Simulation summary

With TPSS, we obtain for Pd₂Rb₃CsH₈ (space group P4̄, tetragonal) (remark: doubtful: it includes the strain energy of another functional's geometry) a ΔE_mix vs. P42/mnm Cs₂PdH₄ and P42/mnm Rb₂PdH₄ of 2.313 meV atom⁻¹.